DFT results

Compound; Symmetry; Case; Method; Remark; Substitutional energy [eV]
Zr2Al4C5; No. 166; As_{Al} defect (site 2 of 2), substitution level 1/12; HSE06; -; 1.91
fct PtCo; -; Bi_{Co} defect, substitution level 1/16; HSE06; doubtful: it includes the strain energy of another functional's geometry; 0.03
IrHf4As; No. 124; Ga_{As} defect, substitution level 1/4; optPBE-vdW; doubtful: it includes the strain energy of another functional's geometry; 0.77
MoPAs; No. 12; Te_{P} defect, substitution level 1/12; vdW-DF3-opt2; doubtful: it includes the strain energy of another functional's geometry; 1.84
GaIn2P3; No. 25; Ge_{P} defect (site 4 of 4), substitution level 1/12; MACE-MPA-0 (machine-learned potential); -; 0.95
MgSn3; I4/mmm; Bi substituting for Sn (site 2 of 2), 1 in 24; BEEF-vdW; doubtful: it includes the strain energy of another functional's geometry; 0.16
Al3CuAg3; No. 107; Pb_{Ag} defect (next to 4 Ag, 5 Al and 4 Cu), substitution level 1/15; MS-PBEl; doubtful: it includes the strain energy of another functional's geometry; 1.93
Ga5In2P3Sb4; No. 1; Si_{Ga} defect (site 3 of 5), substitution level 1/15; PET-OMat-S (machine-learned potential); -; 0.92
CdBa2Se3; No. 62; Ga_{Cd} defect, substitution level 1/8; PBEsol; doubtful; 0.49
chalcopyrite SnZnSb2; -; Si_{Sn} defect, substitution level 1/8; HSE06; doubtful: it includes the strain energy of another functional's geometry; 0.47
PbS; No. 11; Au_{Pb} defect (6-fold site), substitution level 1/16; PBEsol; -; 1.77
stannite-type SnZnCu2S4; -; Bi_{S} defect, substitution level 1/16; WC; doubtful: it includes the strain energy of another functional's geometry; 2.40
BiMgRb; No. 129; Sb_{Bi} defect, substitution level 1/8; PBEsol+D3; doubtful: it includes the strain energy of another functional's geometry; -0.25
Nb5Si3; No. 193; As_{Si} defect, substitution level 1/12; rMS-RPBEl; doubtful: it includes the strain energy of another functional's geometry; -0.11
AgY5; No. 123; Zr_{Y} defect (site 1 of 3), substitution level 1/20; PBEsol; -; 0.31
Ru2VSi; No. 123; Mo_{V} defect, substitution level 1/8; PBEsol; -; 1.81
VMnIr2; P4/mmm; Ni substituting for Ir, 1 in 16; r²SCAN; doubtful; 0.55
CuLaCaSe2Te; No. 63; As_{Te} defect, substitution level 1/6; r2SCAN+rVV10; -; 1.35
2H-MoTe2; -; Hf_{Mo} defect, substitution level 1/8; TM; doubtful: it includes the strain energy of another functional's geometry; -0.46
CuZrGe; No. 62; Sc_{Zr} defect, substitution level 1/8; vdW-DF2; doubtful: it includes the strain energy of another functional's geometry; -0.30
Nb5Ba2O9; No. 123; Ta_{Nb} defect (5-fold site), substitution level 1/10; PBEsol; -; -0.01
Ag3Te2; No. 3; In_{Ag} defect (10-fold site), substitution level 1/18; r2SCAN+rVV10; doubtful: it includes the strain energy of another functional's geometry; -0.63
Ni2PtZr2; No. 127; Au_{Pt} defect, substitution level 1/6; BEEF-vdW; -; 0.77
PtRhGe; No. 216; Co_{Rh} defect, substitution level 1/8; PBEsol; -; 0.88